DFT results

Ba3 Br2 Cl4 (Amm2) by LDA -> mean electronic relative permittivity 3.443, long-wavelength refractive index (mean over directions) 1.856